First-principles data

crystal, system, method, on-site force constant of P (softest direction) [eV/Å²], on-site force constant of P (intermediate direction) [eV/Å²], on-site force constant of P (stiffest direction) [eV/Å²]
periclase (magnesium oxide), "P_{i} defect, charge state -1", DFT-r2SCAN, 21.6, 21.6, 41.5